r2SCAN+U+rVV10 shifted to the HSE06 gap gives the lead indium titanium bromide PbInTiBr6 (space group P1, triclinic) a n(0) of 2.21, an optical dielectric constant of 4.87, a real refractive index (589 nm) of 2.36, a birefringence Δn at long wavelengths of 0.138, a birefringence at a wavelength of 589 nm of 0.205 and an E_onset (direct absorption, α = 1/μm) of 2.33 eV.
r2SCAN shifted to the HSE06 gap gives BiNa2S4Sb (space group P2/m, monoclinic) a n(0) of 2.97, an optical dielectric constant of 8.81, a real refractive index (589 nm) of 3.44, a birefringence Δn at long wavelengths of 0.269, a birefringence at a wavelength of 589 nm of 0.411 and an E_onset (direct absorption, α = 1/μm) of 2.20 eV.
r2SCAN shifted to the HSE06 gap predicts that zinc metastannate (space group R-3c, rhombohedral) has a n(0) of 1.97, an optical dielectric constant of 3.88, a real refractive index (589 nm) of 2.02, a birefringence Δn at long wavelengths of 0.041, a birefringence at a wavelength of 589 nm of 0.042 and an Abbe's number of 26.
r2SCAN shifted to the HSE06 gap gives the rubidium lithium holmium oxide RbLiHo2O4 (space group Cmcm, orthorhombic) a n(0) of 1.84, an optical dielectric constant of 3.39, a real refractive index (589 nm) of 1.87, a birefringence Δn at long wavelengths of 0.032, a birefringence at a wavelength of 589 nm of 0.035 and an Abbe's number of 44.
r2SCAN shifted to the HSE06 gap gives K3LiHf2S6 (space group C2/m) a n(0) of 2.28, an optical dielectric constant of 5.22, a real refractive index (589 nm) of 2.43, a birefringence Δn at long wavelengths of 0.127, a birefringence at a wavelength of 589 nm of 0.180 and an Abbe's number of 11.
r2SCAN+rVV10 shifted to the HSE06 gap predicts that ordered GaSb0.75As0.25 (space group I-42m, tetragonal) has a n(0) of 3.63, an optical dielectric constant of 13.2, a real refractive index (589 nm) of 4.74, a birefringence Δn at long wavelengths of 0.009, a birefringence at a wavelength of 589 nm of 0.007 and an E_onset (direct absorption, α = 1/μm) of 0.95 eV. Experiment gives GaSb0.75As0.25 (alloy) an electronic permittivity of 12.1 (film, 77 K, spectral thermal emittance).
r2SCAN+U shifted to the HSE06 gap gives UZr2F11 (space group Ibam) a n(0) of 1.60, an optical dielectric constant of 2.55, a real refractive index (589 nm) of 1.79, a birefringence Δn at long wavelengths of 0.033, a birefringence at a wavelength of 589 nm of 0.157 and an E_onset (direct absorption, α = 1/μm) of 2.08 eV.
r2SCAN+rVV10 shifted to the HSE06 gap predicts that CH6BeBr3P (space group Pc, monoclinic) has a n(0) of 1.75, an optical dielectric constant of 3.08, a real refractive index (589 nm) of 1.78, a birefringence Δn at long wavelengths of 0.012, a birefringence at a wavelength of 589 nm of 0.013 and an Abbe's number of 37.
r2SCAN+rVV10 shifted to the HSE06 gap predicts that the sodium silver thorium chloride NaAg2ThCl8 (space group P2/m, monoclinic) has a n(0) of 3.26, an optical dielectric constant of 10.7, a real refractive index (589 nm) of 1.82, a birefringence Δn at long wavelengths of 3.011, a birefringence at a wavelength of 589 nm of 0.072 and an E_onset (direct absorption, α = 1/μm) of 0.37 eV.
r2SCAN shifted to the HSE06 gap predicts that the barium copper gallium sulfide Ba2CuGaS4 (space group P2_1/m, monoclinic) has a n(0) of 2.37, an optical dielectric constant of 5.60, a real refractive index (589 nm) of 2.52, a birefringence Δn at long wavelengths of 0.069, a birefringence at a wavelength of 589 nm of 0.077 and an E_onset (direct absorption, α = 1/μm) of 2.88 eV.
r2SCAN shifted to the HSE06 gap predicts that β-sodium diuranate has a n(0) of 1.96, an optical dielectric constant of 3.82, a real refractive index (589 nm) of 2.01, a birefringence Δn at long wavelengths of 0.067, a birefringence at a wavelength of 589 nm of 0.044 and an Abbe's number of 23.
r2SCAN shifted to the HSE06 gap predicts that the strontium aluminum fluoride Sr5Al3F19 (space group I4/m, tetragonal) has a n(0) of 1.45, an optical dielectric constant of 2.09, a real refractive index (589 nm) of 1.45, a birefringence Δn at long wavelengths of 0.008, a birefringence at a wavelength of 589 nm of 0.008 and an Abbe's number of 120.
r2SCAN+rVV10 shifted to the HSE06 gap predicts that Cl3LaN (space group P-1, triclinic) has a n(0) of 1.71, an optical dielectric constant of 2.92, a real refractive index (589 nm) of 1.74, a birefringence Δn at long wavelengths of 0.053, a birefringence at a wavelength of 589 nm of 0.056 and an Abbe's number of 40.
r2SCAN shifted to the HSE06 gap gives the copper titanium sulfide Cu2TiS3 (space group C2/m, monoclinic) a n(0) of 3.34, an optical dielectric constant of 11.1, a real refractive index (589 nm) of 3.98, a birefringence Δn at long wavelengths of 0.254, a birefringence at a wavelength of 589 nm of 0.463 and an E_onset (direct absorption, α = 1/μm) of 1.31 eV.
r2SCAN+rVV10 shifted to the HSE06 gap gives the potassium yttrium bismuth telluride K2YBiTe4 (space group P2/m, monoclinic) a n(0) of 2.87, an optical dielectric constant of 8.23, a real refractive index (589 nm) of 3.45, a birefringence Δn at long wavelengths of 0.304, a birefringence at a wavelength of 589 nm of 0.691 and an E_onset (direct absorption, α = 1/μm) of 2.29 eV.
r2SCAN+rVV10 shifted to the HSE06 gap gives antiperovskite BiNSr3 a n(0) of 2.93, an optical dielectric constant of 8.60, a real refractive index (589 nm) of 3.57, an E_onset (direct absorption, α = 1/μm) of 0.97 eV, a theoretical offset of the absorption onset above the band gap of 0.05 eV and an E_onset (direct absorption, α = 10/μm) of 2.06 eV.
r2SCAN shifted to the HSE06 gap gives PRhSb (space group P2_1/c, monoclinic) a n(0) of 4.59, an optical dielectric constant of 21.1, a real refractive index (589 nm) of 4.88, a birefringence Δn at long wavelengths of 0.248, a birefringence at a wavelength of 589 nm of 0.912 and an E_onset (direct absorption, α = 1/μm) of 0.86 eV.
r2SCAN shifted to the HSE06 gap gives lithium nitrate (space group R-3c, rhombohedral) a n(0) of 1.68, an optical dielectric constant of 2.81, a real refractive index (589 nm) of 1.70, a birefringence Δn at long wavelengths of 0.369, a birefringence at a wavelength of 589 nm of 0.395 and an Abbe's number of 39. In experiments on LiNO3 (R-3c), the refractive index is 1.435 (trigonal, at 589 nm, least principal value).
r2SCAN shifted to the HSE06 gap gives the strontium indium plutonium oxide SrInPuO6 (space group P-31c, trigonal) a n(0) of 2.10, an optical dielectric constant of 4.40, a real refractive index (589 nm) of 2.21, a birefringence Δn at long wavelengths of 0.130, a birefringence at a wavelength of 589 nm of 0.158 and an Abbe's number of 11.
r2SCAN+rVV10 shifted to the HSE06 gap predicts that ScOCl (space group Pmmn) has a n(0) of 1.85, an optical dielectric constant of 3.42, a real refractive index (589 nm) of 1.88, a birefringence Δn at long wavelengths of 0.100, a birefringence at a wavelength of 589 nm of 0.109 and an Abbe's number of 38.
r2SCAN+U shifted to the HSE06 gap predicts that SrCeO2I (space group Cmcm) has a n(0) of 1.94, an optical dielectric constant of 3.76, a real refractive index (589 nm) of 1.99, a birefringence Δn at long wavelengths of 0.085, a birefringence at a wavelength of 589 nm of 0.094 and an E_onset (direct absorption, α = 1/μm) of 3.01 eV.
r2SCAN+rVV10 shifted to the HSE06 gap gives BrCl2INb (space group Immm, orthorhombic) a n(0) of 2.39, an optical dielectric constant of 5.70, a real refractive index (589 nm) of 2.67, a birefringence Δn at long wavelengths of 0.212, a birefringence at a wavelength of 589 nm of 0.357 and an E_onset (direct absorption, α = 1/μm) of 2.36 eV.
r2SCAN shifted to the HSE06 gap predicts that the cesium potassium plutonium oxide Cs4KPu3O12 (space group Immm, orthorhombic) has a n(0) of 2.13, an optical dielectric constant of 4.53, a real refractive index (589 nm) of 2.39, a birefringence Δn at long wavelengths of 0.137, a birefringence at a wavelength of 589 nm of 0.464 and an E_onset (direct absorption, α = 1/μm) of 2.28 eV.
r2SCAN shifted to the HSE06 gap gives the barium zirconium titanium oxide Ba4ZrTi3O12 (space group I4mm, tetragonal) a n(0) of 2.19, an optical dielectric constant of 4.79, a real refractive index (589 nm) of 2.26, a birefringence Δn at long wavelengths of 0.028, a birefringence at a wavelength of 589 nm of 0.041 and an Abbe's number of 23.
r2SCAN+rVV10 shifted to the HSE06 gap gives the cobalt tantalum sulfide CoTaS4 (space group Pmn2_1, orthorhombic) a n(0) of 4.02, an optical dielectric constant of 16.2, a real refractive index (589 nm) of 4.07, a birefringence Δn at long wavelengths of 1.714, a birefringence at a wavelength of 589 nm of 1.619 and an E_onset (direct absorption, α = 1/μm) of 0.51 eV.
r2SCAN+rVV10 shifted to the HSE06 gap predicts that Cs2Cu2Sb2Se5 (space group P-1, triclinic) has a n(0) of 2.65, an optical dielectric constant of 7.00, a real refractive index (589 nm) of 3.16, a birefringence Δn at long wavelengths of 0.362, a birefringence at a wavelength of 589 nm of 0.902 and an E_onset (direct absorption, α = 1/μm) of 1.98 eV.
r2SCAN+rVV10 shifted to the HSE06 gap predicts that C22H22CoN4O6 (space group P-1) has a n(0) of 1.74, an optical dielectric constant of 3.02, a real refractive index (589 nm) of 1.79, a birefringence Δn at long wavelengths of 0.372, a birefringence at a wavelength of 589 nm of 0.443 and an Abbe's number of 18.
r2SCAN+rVV10 shifted to the HSE06 gap predicts that the rubidium indium telluride RbInTe2 (space group I4/mcm, tetragonal) has a n(0) of 2.56, an optical dielectric constant of 6.57, a real refractive index (589 nm) of 2.86, a birefringence Δn at long wavelengths of 0.271, a birefringence at a wavelength of 589 nm of 0.344 and an E_onset (direct absorption, α = 1/μm) of 2.61 eV.
r2SCAN shifted to the HSE06 gap predicts that Li4Sr3As2P2 (space group Immm) has a n(0) of 2.75, an optical dielectric constant of 7.59, a real refractive index (589 nm) of 3.09, a birefringence Δn at long wavelengths of 0.163, a birefringence at a wavelength of 589 nm of 0.024 and an E_onset (direct absorption, α = 1/μm) of 1.78 eV.
r2SCAN+rVV10 shifted to the HSE06 gap predicts that the sodium calcium protactinium telluride Na2Ca3PaTe6 (space group C2/m, monoclinic) has a n(0) of 2.35, an optical dielectric constant of 5.51, a real refractive index (589 nm) of 2.48, a birefringence Δn at long wavelengths of 0.039, a birefringence at a wavelength of 589 nm of 0.050 and an E_onset (direct absorption, α = 1/μm) of 3.51 eV.
r2SCAN shifted to the HSE06 gap gives the lanthanum molybdenum oxide La2MoO6 (space group P2_1/c, monoclinic) a n(0) of 2.17, an optical dielectric constant of 4.72, a real refractive index (589 nm) of 2.25, a birefringence Δn at long wavelengths of 0.064, a birefringence at a wavelength of 589 nm of 0.074 and an Abbe's number of 19.
r2SCAN+rVV10 shifted to the HSE06 gap gives Ge3As2P (space group C2/m) a n(0) of 3.52, an optical dielectric constant of 12.4, a real refractive index (589 nm) of 4.10, a birefringence Δn at long wavelengths of 0.057, a birefringence at a wavelength of 589 nm of 0.539 and an E_onset (direct absorption, α = 1/μm) of 1.41 eV.